First-principles data

| Compound | Space group | System | Functional | Remark | Result |
|---|---|---|---|---|---|
| clean m-ZrO$_2$(-111) | - | C atom (in C12H10Co2O6; bonded to O, C and 2 Co) of reacted dicobalt hexacarbonyl tert-butylacetylene (rearranged), 0.75 nm⁻² coverage | PBEsol ΔSCF on r2SCAN+rVV10 geometries | not checked against measurements; other products may be lower; less sure, as electrons probably drifted into a level that the hole pulls down | core-level C 1s binding-energy shift (relative to C bonded to O and Co in gaseous CCTBA, a mean over 6 such atoms) -1.46 eV |
| orthorhombic (Pca2_1) HfO$_2$(001) ferroelectric capacitor with W(110) electrodes at zero bias | - | 8 cation planes thick, bcc W strained to fit the film, abrupt single-domain model, polarization counted from cubic fluorite, with 1 O removed for each outermost cation at its top interface | PBEsol with a finer k-mesh on r2SCAN+rVV10 geometries | not checked against measurements | energy difference between the two polarisation directions (upward minus downward) 0.50 J/m^2 |
| a-InGaZnO (In:Ga:Zn = 4:1:1) | - | 16 O atoms (those within 4 Å of the defect) at an O vacancy holding two H (charge 0; as two H on metals; the missing O was bonded to 3 In; nearest metals In at 2.1 Å, In at 2.2 Å, In at 2.2 Å, In at 3.0 Å and In at 3.4 Å) | DFT (r2SCAN) | not checked against measurements; a learned potential made the glass | site-averaged initial-state O 1s CLBE shift relative to the same sites without the defect -0.01 eV |
| Si(100)-(2×1), with one NH2 and one H on each dimer, and every NH2 on the same side of the row | - | Cl atom (bonded to 3 F, and to N of the surface) of intact adsorbed ClF3, coverage 0.85 per nm² | PBEsol ΔSCF on r2SCAN+rVV10 geometries | at best metastable, as a reacted form is lower; less sure, as electrons probably drifted into a level that the hole pulls down | BE(Cl 2p3/2) relative to E$_{vac}$ of the surface prior to adsorption (single-line experimental calibration) 206.70 eV |
| an antiparallel bilayer of CdI2-type ZnBr2 on PtSe2 in AbC CbA stacking | - | sites lettered from the bottom, anions in capitals, strained to a common lattice | DFT-LDA | not checked against measurements | ΔE vs. AbC AcB stacking 49.51 meV per unit cell; d$_{int}$ (distance between the layers' facing atomic planes) 3.725 Å; out-of-plane potential difference (top minus bottom, in vacuum) 108.8 mV |
| a-HfO$_2$/a-InGaZn$_4$O$_7$ stack | - | O atom (bonded to 1 O at 1.44 Å and 2 Hf at 2.23 to 2.25 Å; 2.8 Å from the defect's centre; 1.2 Å into the amorphous HfO2 from the interface) at In on Hf's site (charge +1; 0.6 Å into the amorphous HfO2 from the interface) in a stack | HSE06 ΔSCF | atoms' shifts narrowly missed their lab check; one small model of the interface; includes a wider rearrangement of the stack | core-level shift (CLS) of O 1s from its mean binding energy inside the pristine (defect-free) amorphous HfO$_2$ 2.25 eV |
| tantalum | Im-3m | random distribution of I on the Ta sublattice, 3.0 defects per 100 lattice sites, static lattice, directionally averaged | r2SCAN + Kubo-Greenwood on PBEsol geometries | - | residual resistivity ρ$_0$ 22.0 μΩ cm; ρ$_{res}$/c (c = defect concentration) 7.3 μΩ cm per % of sites |
| amorphous In-Ga-Zn oxide (In:Ga:Zn = 2:1:1) | - | O atom (bonded to 1 In, 1 Ga and 1 Zn; 3.73 Å from the defect) at an O vacancy (charge +2; the missing O was bonded to 1 In, 2 Ga and 1 Zn; nearest metals Ga at 2.1 Å, Ga at 2.3 Å, In at 2.7 Å, Ga at 3.0 Å and Zn at 3.0 Å) | DFT (r2SCAN) | such values missed their lab check; a learned potential made the glass; includes a lasting rearrangement of the glass | ¹⁷O quadrupolar coupling constant C_Q 4.86 MHz; η (EFG) 0.48 |
| amorphous In-Zn oxide (In:Zn = 1:5) | - | O atom (neighbours Zn at 1.92 Å (which has 4 O), Zn at 1.95 Å (3 O), Zn at 2.04 Å (4 O), Zn at 2.08 Å (4 O); 3.32 Å from the defect) at an O vacancy (charge 0; the missing O was bonded to 1 In and 3 Zn; nearest metals Zn at 1.7 Å, In at 1.8 Å, Zn at 2.1 Å, Zn at 2.2 Å and Zn at 3.2 Å) | LAK with a full core hole on r2SCAN geometries | such values missed their lab check; a learned potential made the glass; includes a lasting rearrangement of the glass | O K-edge absorption onset shift relative to the same atom without the defect -0.43 eV; O K-edge absorption centroid shift relative to the same atom without the defect 0.16 eV |
| aluminum nitride | - | cobalt at the aluminum position (Co$_{\mathrm{Al}}$), charge 0, spin 2, about Cs symmetry, nucleus: Co with 4 N at 1.93 to 1.96 Å, part of the defect and with the most spin | hybrid DFT (HSE06) | transition-metal guests' couplings missed their lab check; the orbital term is left out, and may be large | ⁵⁹Co principal hyperfine coupling constant (smallest in magnitude) -40.5 MHz; ⁵⁹Co principal A value (middle by magnitude) -173 MHz; largest-magnitude principal value of the ⁵⁹Co hyperfine tensor -174 MHz; core-polarisation part of A$_{iso}$(⁵⁹Co) -187 MHz |
| reaction Ru(C6H6)(chd)* → Ru(C6H6)* + chd* on Ru(0001) precovered with 3.8 NH per nm² | - | 1.59 nm² cell, chd: 1,3-cyclohexadiene | harmonic transition-state theory on r2SCAN+rVV10//rev-vdW-DF2 | the same calculation in rev-vdW-DF2 missed its lab check on clean surfaces' barriers; only an estimate, as no saddle converged; may be too fast, as any rise to the separated fragments isn't counted | lg(k$_{fwd}$/s⁻¹) at 200 °C -31.9; lg(k$_{fwd}$/s⁻¹) at 300 °C -24.3; lg(k$_{fwd}$/s⁻¹) at 400 °C -18.9; log10 γ (reaction probability per gas-phase collision with the surface, no blocking by the layer, 300 °C) -28.6 |
| amorphous In-Ga oxide (In:Ga = 2:1) | - | O atom (bonded to 3 In and 1 Ga at 1.87 to 2.41 Å), defect-free, quenched sample 8 | LAK on r2SCAN geometries | such values missed their lab check; a learned potential made the glass | ¹⁷O quadrupolar coupling constant C_Q 1.74 MHz |
| the reaction SiH3N(CH3)2* → SiH2N(CH3)2* + H* on Si-terminated C54-TiSi2(111) precovered with 13.2 F per nm² | - | 1.36 nm² cell | harmonic transition-state theory on RPBE//rev-vdW-DF2 | the layer has a lower arrangement that the search missed; the barrier may be too high, as the path starts above the reactants' lowest state; the surface itself rearranges; counts from the reactant's rearranged layer; the top may be too high, as its layer is in a higher form than the reactant's; the search may have missed a lower arrangement of the layer; may include a further rebuilding of the surface; the layer is metastable; any barrier to entering the layer is left out; may be too fast, as any rise to the separated fragments isn't counted | log10 γ (reaction probability per gas-phase collision with the surface, no blocking by the layer, 300 °C) -11.5 |
| a-InGaZnO (In:Ga:Zn = 5:1:3) | - | O atom (bonded to 1 In and 3 Zn; 2.85 Å from the defect) at an O vacancy (charge 0; the missing O was bonded to 2 In and 2 Zn; nearest metals Zn at 1.5 Å, In at 1.9 Å, In at 2.0 Å, Zn at 2.9 Å and Zn at 3.5 Å) | DFT (r2SCAN) | not checked against measurements; a learned potential made the glass; the structure isn't a minimum in HSE06; with the core hole its sign may differ | O 1s binding energy shift without final-state effects, relative to the O average in the defect-free film -0.02 eV; change in the atom's initial-state O 1s binding energy on introducing the defect 0.14 eV |
| silicon (space group Fd-3m) substitutionally doped with zinc to 3.9×10²⁰ atoms/cm³ (0.781 atomic percent) | - | periodic charge-neutral doping, pristine r2SCAN lattice constants, SOC not included | DFT (r2SCAN) | not checked against measurements; its carriers are neither clearly free nor bound | CBM energy of the doped crystal relative to the pristine CBM, after alignment at the host cores 0.042 eV; spectral weight P$_{Km}$(k) of the conduction band edge state 99 %; Zn share of the CB edge 0.5 % |
| solid B3N9Cl6 (SMILES N#[N+]N1[B-](Cl)(Cl)N([N+]#N)[B-](Cl)(Cl)N([N+]#N)[B-]1(Cl)Cl) | - | molecular crystal, space group P21/c, 4 formula units per primitive cell | rev-vdW-DF2 | this method missed its lab check on differences between like compounds; probably too high, as the crystal has no thermal expansion or disorder; a very soft mode may overstate the entropy and pressure | entropy change from crystal to vapour at 298 K and a pressure of 1 bar 240 J/(mol K) |